Simulation summary

With DFT (r2SCAN), we obtain for ScRu3Ga2 in P-3m1 a R(450 nm) of 46 %, a R(550 nm) of 38 %, a R(633 nm) of 45 % and a R(650 nm) of 46 %.
Calculations on TaNb6Mo in Cmmm with DFT (r2SCAN) yield an unscreened free-carrier plasma energy ħω_p of 7.14 eV, a minimum unscreened plasma energy over polarizations of 6.41 eV, an energy of the lowest-lying plasmon of 10.51 eV, a −ε1/ε2 at 633 nm of 0.11, a solar absorptance αs (opaque) of 31 % and a visible light transmittance of a 10 nm film of 20 %.
With hybrid DFT (HSE06), we obtain for LiSrCeS3 in Pnma a computed bandgap of 2.72 eV.
Calculations on GaAl₂SnSe₆ in No. 15 with r2SCAN+rVV10 yield a bandgap pressure coefficient αP of -108 meV/GPa, a computed band-gap deformation potential dE_g/d ln V of 1.74 eV, a computed V(∂Eg^dir/∂V) of 1.27 eV, a d ln M/d ln V of 0.79 and a bulk modulus under hydrostatic loading of 16.2 GPa.